Simulation summary

rhombohedral LuNbC2 (R-3m, rhombohedral) (on the lattice of ScNbC2) was studied in DFT-PBEsol, where its average nearest-neighbor distance equals 2.226 angstrom and its avg. NN distance at the Lu site (6 neighbors) equals 2.324 angstrom. Within DFT-PBEsol, SiGe (P3m1) (+3% biaxial strain in the (11-20) plane, other dimensions held) is found to have an average nearest-neighbor distance of 2.430 angstrom, a shortest Si–X distance (X in the first shell) of 2.398 angstrom and a longest Si bond length in the first coordination shell of 2.469 angstrom. orthorhombic ordered Ge0.5Sn0.5O2 (Cmmm, orthorhombic) (on the lattice of GeTiO4) was studied in DFT-PBE, where its average nearest-neighbor distance equals 1.900 angstrom and its avg. NN distance at the Sn site (6 neighbors) equals 2.017 angstrom. Ge7C (P-43m) (+3% biaxial strain in the (001) plane, other dimensions held) was studied in DFT-PBEsol, where its average nearest-neighbor distance equals 2.273 angstrom, its shortest C–X distance (X in the first shell) equals 2.147 angstrom and its longest C bond length in the first coordination shell equals 2.147 angstrom. trigonal HfRuN2 (P3m1, trigonal) (on the lattice of HfNbN2) was studied in DFT-PBEsol (remark: doubtful: the cells may differ in a second way, such as a distortion that only some of them made, so their differences needn't come from the stated change), where its average nearest-neighbor distance equals 2.039 angstrom and its avg. NN distance at the Ru site (6 neighbors) equals 2.273 angstrom. monoclinic ordered GeS0.5Se0.25Te0.25 (Pm, monoclinic) (+2% biaxial strain in the (001) plane, other dimensions held) was studied in rev-vdW-DF2, where its average nearest-neighbor distance equals 2.532 angstrom, its shortest Te–X distance (X in the first shell) equals 2.805 angstrom and its longest Te bond length in the first coordination shell equals 3.376 angstrom. Within DFT-PBEsol, an isolated sheet of Sn2SO (-2% biaxial strain in its plane) is found to have an average nearest-neighbor distance of 2.264 angstrom, a height difference Δz between the highest and lowest atoms of 2.821 angstrom, a shortest S–X distance (X in the first shell) of 2.565 angstrom and a longest S bond length in the first coordination shell of 2.613 angstrom. Within DFT-PBE, ScGaO3 (C2/m) (on the lattice of LuGaO3) is found to have an average nearest-neighbor distance of 2.000 angstrom and an avg. NN distance at the Sc site (6 neighbors) of 2.191 angstrom. trigonal ordered Ta1.5Nb1.5VN4 (P3m1, trigonal) (-3% uniaxial strain along [11-20], other dimensions held) was studied in DFT-r2SCAN, where its average nearest-neighbor distance equals 2.152 angstrom, its shortest Nb–X distance (X in the first shell) equals 2.188 angstrom and its longest Nb bond length in the first coordination shell equals 2.219 angstrom. Within DFT-PBEsol, tetragonal La2Sb (I4/mmm, tetragonal) (on the lattice of Ca2Sb) is found to have an average nearest-neighbor distance of 3.176 angstrom and an average distance from the La site to the atoms in its nearest-neighbour shell of 3.469 angstrom. GeSi4C5 (I-4) (on the lattice of SnSi4C5) was studied in DFT-PBEsol, where its average nearest-neighbor distance equals 1.930 angstrom and its avg. NN distance at the Ge site (4 neighbors) equals 2.011 angstrom. Within rev-vdW-DF2, trigonal ordered W0.5Mo0.5Se0.25Te1.75 (P3m1, trigonal) (-3% biaxial strain in the (0001) plane, other dimensions held) is found to have an average nearest-neighbor distance of 2.685 angstrom, a shortest Mo–X distance (X in the first shell) of 2.706 angstrom and a longest Mo bond length in the first coordination shell of 2.709 angstrom. Within DFT-PBEsol, tetragonal ordered PbS0.25Se0.75 (I4/mmm, tetragonal) (+2.25% uniaxial strain along [001], other dimensions held) is found to have an average nearest-neighbor distance of 3.018 angstrom, a shortest Se–X distance (X in the first shell) of 3.028 angstrom and a longest Se bond length in the first coordination shell of 3.207 angstrom. hexagonal titanium diboride (+2.25% shear strain between [0001] and [1-100]) was studied in DFT-PBE, where its average nearest-neighbor distance equals 1.952 angstrom, its shortest Ti–X distance (X in the first shell) equals 2.354 angstrom and its longest Ti bond length in the first coordination shell equals 2.407 angstrom. Within PBE+D3(BJ), trigonal VSe2 (vanadium diselenide) (P-3m1, trigonal) (on the lattice of HfSe2) is found to have an average nearest-neighbor distance of 2.572 angstrom and an avg. NN distance at the V site (6 neighbors) of 2.572 angstrom. Within DFT-PBE, orthorhombic B3N2P (Imm2, orthorhombic) (+1.5% shear strain between [001] and [100]) is found to have an average nearest-neighbor distance of 1.647 angstrom, a shortest B–X distance (X in the first shell) of 1.600 angstrom and a longest B bond length in the first coordination shell of 1.685 angstrom. CdZn11 (Pmm2) (+1% biaxial strain in the (100) plane, other dimensions held) was studied in DFT-PBE, where its average nearest-neighbor distance equals 2.768 angstrom, its shortest Cd–X distance (X in the first shell) equals 2.792 angstrom and its longest Cd bond length in the first coordination shell equals 3.013 angstrom. trigonal InB5P2Sb4 (P3m1, trigonal) (on the lattice of InB5As2Sb4) was studied in DFT-r2SCAN, where its average nearest-neighbor distance equals 2.199 angstrom and its average distance from the P site to the atoms in its nearest-neighbour shell equals 2.137 angstrom. rhombohedral ordered HfSi1.5Ge0.5C2 (R3m, rhombohedral) (+3% biaxial strain in the (0001) plane, other dimensions held) was studied in rev-vdW-DF2, where its average nearest-neighbor distance equals 2.035 angstrom, its shortest Hf–X distance (X in the first shell) equals 2.085 angstrom and its longest Hf bond length in the first coordination shell equals 2.269 angstrom. Within DFT-PBEsol, monoclinic ZrMnAu (C2/m, monoclinic) (-3% biaxial strain in the (010) plane, other dimensions held) is found to have an average nearest-neighbor distance of 2.646 angstrom, a shortest Au–X distance (X in the first shell) of 2.640 angstrom and a longest Au bond length in the first coordination shell of 3.032 angstrom. CuGaSSe (P3m1) (+1.5% uniaxial strain along [0001], other dimensions held) was studied in DFT-PBEsol, where its average nearest-neighbor distance equals 2.313 angstrom, its shortest Se–X distance (X in the first shell) equals 2.356 angstrom and its longest Se bond length in the first coordination shell equals 2.356 angstrom. An isolated sheet of SnPtS2Se2 (+2.4% biaxial strain in its plane) was studied in DFT-PBE, where its average nearest-neighbor distance equals 2.513 angstrom, its height difference Δz between the highest and lowest atoms equals 3.047 angstrom, its shortest Sn–X distance (X in the first shell) equals 2.631 angstrom and its longest Sn bond length in the first coordination shell equals 2.732 angstrom. orthorhombic Sr2ScTaO6 (Amm2, orthorhombic) (+5.4% shear strain between [001] and [100]) was studied in DFT-PBEsol (remark: doubtful: the cell may not be fully relaxed), where its average nearest-neighbor distance equals 2.124 angstrom, its shortest Ta–X distance (X in the first shell) equals 1.942 angstrom and its longest Ta bond length in the first coordination shell equals 2.026 angstrom. Within DFT-r2SCAN, monoclinic InAuAlAs3 (Cm, monoclinic) (on the lattice of InGaAlAs3) is found to have an average nearest-neighbor distance of 2.475 angstrom and an avg. NN distance at the Au site (4 neighbors) of 2.494 angstrom. Within DFT-PBE, BaPbRu2O6 (I-42m) (on the lattice of SrPbRu2O6) is found to have an average nearest-neighbor distance of 2.125 angstrom and an avg. NN distance at the Ba site (8 neighbors) of 2.741 angstrom. rhombohedral ordered Cd0.5Zn0.5SnO3 (R3, rhombohedral) (+1.2% shear strain between [0001] and [11-20]) was studied in DFT-PBE, where its average nearest-neighbor distance equals 2.086 angstrom, its shortest Cd–X distance (X in the first shell) equals 2.226 angstrom and its longest Cd bond length in the first coordination shell equals 2.531 angstrom. Within DFT-PBEsol, tetragonal Ti3Ta2Al11 (P4mm, tetragonal) (+3.6% uniaxial strain along [100], other dimensions held) is found to have an average nearest-neighbor distance of 2.791 angstrom, a shortest Al–X distance (X in the first shell) of 2.773 angstrom and a longest Al bond length in the first coordination shell of 2.953 angstrom. Within DFT-PBE, rhombohedral TaCo3 (R-3m, rhombohedral) (+4.5% uniaxial strain along [0001], other dimensions held) is found to have an average nearest-neighbor distance of 2.513 angstrom, a shortest Co–X distance (X in the first shell) of 2.447 angstrom and a longest Co bond length in the first coordination shell of 2.707 angstrom. Within DFT-PBEsol, tetragonal ZnGeAl (P4mm, tetragonal) (on the lattice of ZnLiAl) is found to have an average nearest-neighbor distance of 2.648 angstrom and an avg. NN distance at the Ge site (9 neighbors) of 2.782 angstrom. Within PBE+D3(BJ), Te2As2S (C2/m) (+2.4% biaxial strain in the (100) plane, other dimensions held) is found to have an average nearest-neighbor distance of 2.637 angstrom, a shortest Te–X distance (X in the first shell) of 2.697 angstrom and a longest Te bond length in the first coordination shell of 3.086 angstrom. An isolated sheet of WTe2 (tungsten ditelluride) (+1.6% uniaxial strain in its plane, at right angles to a shortest lattice vector) was studied in DFT-PBEsol, where its average nearest-neighbor distance equals 2.709 angstrom, its height difference Δz between the highest and lowest atoms equals 3.602 angstrom, its shortest W–X distance (X in the first shell) equals 2.709 angstrom, its longest W bond length in the first coordination shell equals 2.719 angstrom and its transverse in-plane strain ε_trans equals -0.219 %. Within DFT-PBEsol, orthorhombic Mg2Pb3S4Se (Imm2, orthorhombic) (+2.25% shear strain between [001] and [100]) is found to have an average nearest-neighbor distance of 2.707 angstrom, a shortest S–X distance (X in the first shell) of 2.548 angstrom and a longest S bond length in the first coordination shell of 3.019 angstrom.